Calculated properties

SiH2Cl2 on the bare rhodium (111) surface (coverage 1.01 per nm², reacted: split into SiCl2 (on Rh) and 2 × H (on Rh), 2 Si-H bonds opened) was studied in r²SCAN+rVV10, where its shortest Si_ads–Rh_surf bond distance equals 2.26 Å, its shortest Cl_ads–Rh_surf bond distance equals 2.52 Å and its shortest H_ads–Rh_surf bond distance equals 1.78 Å. Within r2SCAN, F interstitial at the Σ3 (111)[1-10] symmetric tilt grain boundary in CsCl-type IrAl (solute coverage of one atom per 0.62 nm²) (remark: not checked against measurements; the fracture surfaces are metastable) is found to have a change in Griffith work of interfacial separation per solute atom (Rice-Wang, negative if embrittling), solute at the energetically preferred site on either fracture surface of -2.95 eV, a change in ideal work of separation per area, solute in its most stable free-surface site on either side of -0.76 J m⁻² and a fracture-surface segregation energy, lowest over the sites of both surfaces, relative to interstitial solute in bulk IrAl (negative = attractive) of -6.01 eV. Within HSE06, Bi_In in bixbyite In2O3 (space group Ia-3) (indium site having 6 oxygen neighbours, mean distance 2.19 Å, excess of spin-up over spin-down worth 0 μB at charge +2 and 1 μB at charge +1, charge +2 relaxed to a metastable form) (remark: the host also self-traps holes; such values missed their lab check) is found to have a spectral width of the emission at T = 0 K (h⁺ capture, initial q = +1) of 0.53 eV. Within scalar-relativistic LDA, an isolated pair of neutral Si and Cd atoms (lowest electronic state found, relative to the separate atoms) (remark: not checked against measurements) is found to have a V(r = 0.2 Å) of 11853.1 eV, a V(r = 0.25 Å) of 7283.9 eV, a V(r = 0.3 Å) of 4827.9 eV, a V(r = 0.35 Å) of 3360.7 eV, a V(r = 0.4 Å) of 2367.6 eV and a V(r = 0.45 Å) of 1696.5 eV. Within PBEsol ΔSCF on r²SCAN+rVV10 geometries, a C atom (in C5H7O; bonded to 3 H and C; one of 2 alike) of reacted acetylacetone (enol) (split into C5H7O (on Ta) and OH (on Ta)) on clean, distorted cubic TaN(100) surface (surface concentration Γ = 0.65 nm⁻²) (remark: its lab check passed, but had no case like this; the thin slab distorts; the surface is metastable, as it has a lower form; the slab is probably too thin, so it may be 0.4 eV off; other products may be lower) is found to have a C 1s binding energy (referenced to the Fermi level, calibrated to one measured line) of 284.71 eV. Within r²SCAN with HSE06 band edges, Zn_i in cubic Y2O3 (space group Ia-3) (remark: a lower state may be missing; the host's gap may be too narrow) is found to have an E(2+/0) - E_VBM of 4.21 eV and an E_CBM - E(2+/0) of 1.45 eV. Within r²SCAN ΔSCF on r²SCAN+rVV10 geometries, an F atom (no bond to the surface; accepting 3 H bonds from N) of reacted ClF3 (split into ClF2 (with no bond to the surface) and F (on N)) on (0001)-oriented β-Si3N4 with surface concentrations of 6.0 × 10¹⁴ NH2/cm² and 6.0 × 10¹⁴ NH/cm² (surface concentration Γ = 0.67 nm⁻²) (remark: not checked against measurements; other products may be lower) is found to have a F 1s CLS w.r.t. site-averaged Cl-bound F in ClF3(g) of -5.64 eV, an initial-state part of the F 1s shift (relative to F bonded to Cl in gaseous ClF3, the mean over its unlike such atoms) of -4.09 eV and a final-state (screening) part of the F 1s shift (relative to F bonded to Cl in gaseous ClF3, the mean over its unlike such atoms) of -1.55 eV. layered hexagonal (held flat) Al0.67Sc0.33N with Ga on 25% of the cation sites (stress-free, one quasi-random Al20Sc16Ga12N48 cell) was studied in HSE06 on r²SCAN+rVV10 geometries (remark: this method missed its lab check), where its calculated bandgap (counting any defect levels) equals 2.89 eV. the reaction SiOCH3* → CH3O* + Si* on Si-terminated HfSi(210) (axes b < c < a) was studied in optB88-vdW//rev-vdW-DF2 (remark: the same calculation in rev-vdW-DF2 missed its lab check), where its forward activation barrier from the adsorbed reactant equals 0.42 eV. Within binary-encounter-Bethe (BEB) theory on Hartree-Fock orbitals with an ωB97M-V threshold, gaseous AlH(NEt2) (name: (diethylamido)hydridoaluminium) (remark: not checked against measurements) is found to have an electron-impact ionization rate constant (Maxwellian EEDF, T_e = 2 eV) of 9.3e-16 m³/s, an electron-impact ionization rate constant (Maxwellian EEDF, T_e = 3 eV) of 5.2e-15 m³/s, an electron-impact ionization rate constant (Maxwellian EEDF, T_e = 5 eV) of 2.7e-14 m³/s and an electron-impact ionization rate constant (Maxwellian EEDF, T_e = 10 eV) of 1.2e-13 m³/s. the gas-phase reaction BH3(NMe3) → BH3 + NMe3 was studied in a collision-limit estimate on ωB97M-V//PBE0-D3(BJ) (remark: not checked against measurements), where its common logarithm of an upper bound on the high-pressure-limit rate constant in s⁻¹ at 200 °C equals 1.4, its common logarithm of an upper bound on the high-pressure-limit rate constant in s⁻¹ at 300 °C equals 4.3 and its common logarithm of an upper bound on the high-pressure-limit rate constant in s⁻¹ at 400 °C equals 6.4. Within LDA, cerium-doped Pca2_1 ZrO2 (6.25% of cation sites) with the dopants filling neighbouring cation planes perpendicular to the polar c axis successively (uniform P → −P switching, polar ↔ spacer layer conversion, unstressed Zr30Ce2O64 cell) (remark: not checked against measurements) is found to have a transition-state energy for polarization switching, relative to the initial polar state of 24.1 meV per formula unit, a ΔE between final and initial polarization states, E_final − E_initial, with dopants kept on their original sites of -0.9 meV per formula unit and a spontaneous polarisation along c, taken as half the switched charge of 53.0 μC/cm2. A hydroxyl's O at interstitial H (charge +1) in amorphous indium gallium zinc oxide with an atomic ratio of In:Ga:Zn = 5:1:6 was studied in LAK with a full core hole on r²SCAN geometries (remark: such values missed their lab check; a learned potential made the glass; some sites include a lasting rearrangement of the glass), where its mean O K-edge absorption onset over 16 sites (cross-section threshold 0.25 Mb, 1 eV broadening, calibrated to the measured ZnO peak) equals 533.17 eV, its minimum O K-edge absorption onset over 16 sites (cross-section threshold 0.25 Mb, 1 eV broadening, calibrated to the measured ZnO peak) equals 532.49 eV, its O K-edge XANES onset energy (maximum across 16 sites, 0.25 Mb cross-section criterion, 1 eV broadening, energy scale aligned with the measured ZnO peak) equals 533.66 eV, its SD (1σ) of the O K-edge XANES onset energy over 16 sites equals 0.37 eV, its site-averaged oxygen K-edge X-ray absorption onset for the 8 atoms bound to 2 indium and 1 zinc (taken at 0.25 Mb after 1 eV broadening and calibration to the experimental peak of ZnO) equals 533.08 eV and its site-averaged oxygen K-edge X-ray absorption onset for the 5 atoms bound to 1 indium and 2 zinc (taken at 0.25 Mb after 1 eV broadening and calibration to the experimental peak of ZnO) equals 533.26 eV. Within ωB97M-V//r²SCAN+rVV10, acetic acid adsorbed on amorphous SiO2 with 4.1 Si-CH3 per nm² (coverage 0.69 per nm², intact) (remark: not checked against measurements; one small patch, and a learned potential made the glass; at best metastable, as a reacted form is lower in r2SCAN+rVV10) is found to have an E_ads (negative for stable adsorption) of -0.62 eV. the breaking of the Si-C bond in a cluster model of SiC or SiCO, Si(CH2SiH3)2F-CH2SiH3, through acid hydrolysis with H3O⁺ in water (3 additional explicit water molecules, 1 M etchant, direct pathway without adduct formation) was studied in ωB97M-V/C-PCM//B3LYP-D4 (remark: this method missed its lab check; the change with temperature is unreliable; probably too high, as the hydronium must stay beside the bond), where its per-bond log10 TST rate (rate in s⁻¹) for 1 M etchant at T = 80 °C equals -14.6 and its per-bond log10 TST rate (rate in s⁻¹) for 1 M etchant at T = 160 °C equals -11.2. Within rev-vdW-DF2//r²SCAN+rVV10, the reaction [C2H5O]* + MoO2Cl2 → Cl* + [C2H5O]MoO2Cl at a full inhibitor layer of ethanol (bound by EtOH + OH* → C2H5O* + H2O; 4.1 per nm²) on amorphous TiO2 with 4.1 OH per nm² (1.46 nm² cell) (remark: not checked against measurements; in the adsorbed product the ligand only bridges to the surface; one patch of a glass that a learned potential made) is found to have a ΔE_rxn (separated reactants → adsorbed products) of -0.78 eV. The reaction H2(g) + Cl* → H* + HCl(g) (exchange with a surface group; the molecule's H atom bonds to the surface group's Cl atom, and the rest of the molecule stays on the surface) at a surface Ga atom at the trench's edge on GaAs (001) (beta2(2x4) reconstruction, otherwise clean) (neighbouring As site occupied by H, cell area 2.55 nm²) was studied in r²SCAN+rVV10 (remark: not checked against measurements), where its adsorption energy before reaction (negative if bound) equals -0.11 eV, its reaction energy from separated reactants to separated products equals 1.13 eV, its E(adsorbed products) − E(separated reactants), before desorption equals 0.56 eV and its E_des (product) equals 0.56 eV. Interstitial C in Ti (space group P63/mmc) (most stable site, C next to 6 Ti, C taken from diamond) was studied in RPBE on rescaled r²SCAN geometries (remark: the same calculation in r2SCAN missed its lab check on heats of solution), where its energy of solution ΔE_sol (ZPE not included) equals -1.69 eV. An In atom (neighbours O at 2.01, 2.03, 2.07 and 2.10 Å; nearest metal Ga at 3.30 Å; 4.75 Å from the defect) at an O vacancy holding one H (charge 0; as H on metal; the missing O was bonded to 2 In and 1 Ga; nearest metals Ga at 1.7 Å, In at 2.7 Å, Zn at 3.3 Å, Ga at 3.3 Å and In at 3.4 Å) in amorphous InGaZnO4 with a low mass density of 4.75 g cm⁻³ was studied in LAK on r²SCAN geometries (remark: a learned potential made the glass), where its spin-up minus spin-down s-electron count in the atomic PAW sphere equals 0.002 electrons, its p contribution to the atom's net spin in its projector augmented-wave (PAW) sphere equals 0.000 electrons and its d-orbital spin population in the atom's PAW sphere equals 0.000 electrons. Ru thermal ALD process [RuCl2(CO)3]2/HI/H2 on Ru(0001) (doses: 10 Pa for 2 s then 100 Pa for 10 s then 100 Pa for 10 s, with 5 s purges) was studied in a mean-field microkinetic model on optB88-vdW//rev-vdW-DF2 (worse than guessing on published processes) (remark: this model missed its lab check; the model has no sink for the precursor's carbon, so any that stays limits growth), where its lowest deposition temperature within the ALD window, scanned from 50 to 400 °C equals 50 °C. a short-circuited TaN(111)/Al0.75Sc0.25N(0001)/TaN(111) capacitor with a wurtzite film and Ta-terminated electrodes (8 cation layers thick, ordered alloy with minority cations in zigzag chains, rock-salt TaN strained to match the film, abrupt interfaces, single domain) was studied in r²SCAN+rVV10 (remark: not checked against measurements), where its algebraically smaller principal strain of the electrode made commensurate with the film (compression negative) equals 3.4 % and its first principal strain ε_1 of the electrode lattice-matched to the film (tension positive) equals 4.1 %. a near-interfacial O vacancy in the Al2O3/In0.5Ga0.5As(001) heterostructure (As-terminated substrate) (1.0 Å into the amorphous Al2O3 from interface 1, the upper As-terminated (001) face of In0.5Ga0.5As against Al2O3, at a site bonded to 3 Al) was studied in HISS (remark: one site in one model; shallow levels aren't counted; includes a wider rearrangement of the stack), where its defect charge q stable over the whole In0.5Ga0.5As bandgap equals 0.00 e. a rutile TiO2/SiO2 (100) superlattice (1 and 1 cation planes in turn, stress-free, space group Cmmm, the ideal rutile cell's axes, single domain at 0 K and fixed strain) was studied in LDA (remark: the same calculation in r2SCAN+rVV10 missed its lab check; undoped rutile TiO2 comes out much too soft), where its out-of-plane dielectric constant between fields of ±1 MV/cm equals 25.0, its P(1 MV/cm) − P(0) normal to the layers equals 2.13 μC/cm2 and its W_st (1 MV/cm, E ⊥ layers) equals 1.06 J/cm³. the gas-phase reaction PMe3 + NH3 → PMe2(NH2) + CH4 was studied in ωB97M-V//PBE0-D3(BJ) (remark: not checked against measurements; the barrier from the reactants' complex may be much higher), where its one-step enthalpic barrier at 298 K, measured from the isolated reactants equals 284.5 kJ mol⁻¹, its Gibbs free energy of activation at 298 K and 1 bar (one step, relative to separated reactants) equals 324 kJ mol⁻¹, its Gibbs free energy of activation at 500 K and 1 bar (one step, relative to separated reactants) equals 352 kJ mol⁻¹ and its Gibbs free energy of activation at 700 K and 1 bar (one step, relative to separated reactants) equals 378 kJ mol⁻¹.